Task: estimate the PBEsol result for the (100) surface of Si2CSn in Fmm2 (12.8 Å slab).
Answer: γ_surf 1.03 J m⁻²

Q: What does AM05 give for V_Ge[0] in BaPdGe2 in R-3m (cell size N_atoms = 52)?
A: The density of states N(E) averaged over approximately E_F ± 0.4 eV is 0.369 states/eV per atom.

Q: What does AM05 give for V_Zn[0] (site 2 of 3) in ordered Mg0.2Cd0.2Zn0.6O in Cm (cell size N_atoms = 30)?
A: The cell spin magnetic moment is 2 μ_B and the max. atomic spin moment m_s is 0.296 μ_B.

Q: What does LDA give for Hg_Ga in Ga2Se2Te in I41md (1/16 substitution) (remark: doubtful: it includes the strain energy of another functional's geometry)?
A: The substitution energy E_sub is 1.53 eV.